Within RPBE//rev-vdW-DF2, the loss of one H atom from adsorbed Hf(NH)Cl to the Hf/N-terminated HfN(100) surface, leaving HfNCl* and H* (remark: this method puts whole depositions too far uphill; the program warned about an electronic state) is found to have an energy change of the surface reaction, each species adsorbed on its own of 0.37 eV.
Within RPBE//rev-vdW-DF2, the reaction CH2C(O)CHCCHCH* → CH2C(O)CHCCHC* + H* on Rh(111) (remark: not checked against measurements) is found to have an energy change of the surface reaction, each species adsorbed on its own of 0.07 eV.
The reaction Ru(C6H6)(chd·H)* + H2 → RuH(C6H6)(chd·H)* + H* (with that H on an atom that held the fragment) on amorphous Si3N4 with 4.3 NH2 and 4.3 NH per nm², carrying the product of N-H* + Ru(C6H6)(chd) → N-Ru(C6H6)(chd·H)* (1.16 nm² cell) was studied in r²SCAN+rVV10 (remark: not checked against measurements; its edge-sharing tetrahedra may be unusually reactive; one patch of a glass that a learned potential made; the precursor's own reaction is doubtful; the slab has a lower form), where its reaction energy from the separated reactants to the adsorbed products equals -0.48 eV.
CCC(a) → C2(a) + C(a) on the molybdenum (110) surface was studied in rev-vdW-DF2 (remark: not checked against measurements), where its energy change of the surface reaction, each species adsorbed on its own equals -0.78 eV.
COH(a) → OH(a) + C(a) on the ruthenium (10-11) surface was studied in RPBE//rev-vdW-DF2 (remark: not checked against measurements), where its energy change of the surface reaction, each species adsorbed on its own equals -0.52 eV.
Within rev-vdW-DF2//r²SCAN+rVV10, the reaction [C4H9S]* + Hf(OiPr)4 → OiPr* + [C4H9S]Hf(OiPr)3* (Hf(OiPr)4 = tetraisopropoxohafnium) at a full inhibitor layer of butanethiol (bound by BuSH → C4H9S* + ½ H2; 6.1 per nm²) on pristine Cu(111) (1.48 nm² supercell) (remark: not checked against measurements; a product has no bond to the surface, and might desorb; a surface atom is drawn up, over an unknown barrier; the separated products may be too high) is found to have a net reaction energy with reactants and products at infinite separation of 4.24 eV.
the reaction Ti(N(CH3)2)(NH2)* → Ti(NH2)* + N(CH3)2* on N/Ti-terminated TiN(100) was studied in RPBE//rev-vdW-DF2 (remark: this method puts whole depositions too far uphill), where its energy change of the surface reaction, each species adsorbed on its own equals 1.53 eV.
the reaction Al(CH3CH(CH2)CH3)2(hfac)* → Al(CH3CH(CH2)CH3)(hfac)* + CH3CH(CH2)CH3* on Al-terminated θ-CuAl2(001) (hfac: hexafluoroacetylacetonate) was studied in rev-vdW-DF2 (remark: this method puts whole depositions too far uphill), where its energy change of the surface reaction, each species adsorbed on its own equals -0.39 eV.
Within rev-vdW-DF2//r²SCAN+rVV10, the etch step H(g) → H (on its neighbour Si), with the surface's Ge-Si parted (the first reaction of H• near the Ge-Si back bond of (*Si)2(*SiH)GeH) on Si<sub>0.5</sub>Ge<sub>0.5</sub>(100)-2×1 capped with one H per dimer atom (at a site where one Si atom starts bonded to Si at 2.35, Ge at 2.38, Ge at 2.40, Ge at 2.41 Å, 1.22 nm² cell) (remark: not checked against measurements; one random arrangement of the alloy) is found to have an energy of reaction, separated reactants to product of -1.34 eV.
The reaction Hf(OtBu)4 → Hf(OtBu)3* + OtBu* (Hf(OtBu)4 = tetrakis(tert-butoxo)hafnium) at a full inhibitor layer of ethanol (bound by EtOH → C2H5O* + ½ H2; 6.7 per nm²), less one molecule per cell, on pristine W(110) (1.48 nm² supercell) was studied in rev-vdW-DF2//r²SCAN+rVV10 (remark: not checked against measurements; a product has no bond to the surface, and might desorb; includes a rearrangement of the surface; the inhibitors move aside, over an unknown barrier; the reference layer relaxed to a lower form), where its reaction energy from the separated reactants to the adsorbed products equals 0.99 eV.
The reaction O-H* + MoO2(acac)2 → O-MoO(OH)(acac)2* (MoO2(acac)2 = bis(acetylacetonato)dioxomolybdenum) on a-TiO<sub>2</sub> with a surface OH coverage of 4.1 per nm² (1.46 nm² supercell) was studied in r²SCAN+rVV10 (remark: not checked against measurements; one patch of a glass that a learned potential made), where its reaction energy from the separated reactants to the adsorbed products equals -1.28 eV.
Within RPBE//rev-vdW-DF2, the reaction MoCp2* → Mo(Cp)* + (Cp)* on Si-terminated Mo3Si(110) (remark: this method puts whole depositions too far uphill) is found to have an energy change of the surface reaction, each species adsorbed on its own of -1.45 eV.
Within optB88-vdW//r²SCAN+rVV10, the reaction Ru(tmm)(CO)3 → Ru(tmm)(CO)2* + CO (Ru(tmm)(CO)3 = tricarbonyl(trimethylenemethane)ruthenium) on methylated amorphous SiO<sub>2</sub> with 2.8 × 10¹⁴ Si-CH<sub>3</sub>/cm² and 1.4 × 10¹⁴ OH/cm² (SiOCH model) (1.45 nm² supercell) (remark: not checked against measurements; one patch of a glass that a learned potential made; the slab may have a lower form) is found to have a reaction energy from the separated reactants to the adsorbed products of 0.54 eV, a net reaction energy with reactants and products at infinite separation of 1.00 eV and a gaseous product desorption energy of 0.46 eV.
the reaction C2* → 2 C* on Si-terminated TaSi2(10-12) was studied in optB88-vdW//rev-vdW-DF2 (remark: not checked against measurements; the surface itself rearranges), where its energy change of the surface reaction, each species adsorbed on its own equals 0.36 eV.
Within r²SCAN+rVV10, the reaction O-H* + MoO2Cl2 → O-MoO2Cl* + HCl at a full inhibitor layer of 1,2,4-triazole (bound by triazole + OH* → C2H2N3* + H2O; 2.7 per nm²) on amorphous Al2O3 with 7.2 OH per nm² (1.11 nm² cell) (remark: not checked against measurements; one patch of a glass that a learned potential made; the slab has a lower form) is found to have a reaction energy from the separated reactants to the adsorbed products of -0.64 eV and a net reaction energy with reactants and products at infinite separation of -0.17 eV.
Within rev-vdW-DF2//r²SCAN+rVV10, the reaction AsH2* + H* → AsH* + H2(g) (elimination from an adsorbed fragment; the group's H leaves with the other site's H) at two neighbouring rebonded atoms at a step's foot (Si-AsH2 and Si-H) on otherwise H-terminated Si(001)-(2×1) with rebonded SB steps (4.73 nm² surface cell) (remark: not checked against measurements; its electronic state is in doubt; the path's product lies well above the lowest) is found to have a reaction energy to the separated products of 2.00 eV and a ΔE<sub>des</sub> of the gaseous product of 0.04 eV.